compound, space group, method, remark, largest atomic moment [μB], magnetisation [T], lead of parallel spins over the best other order [meV per magnetic atom]
GdBi3O6, Pa-3, r2SCAN+rVV10, the magnetic order is undecided, 6.85, 0.48, 0.0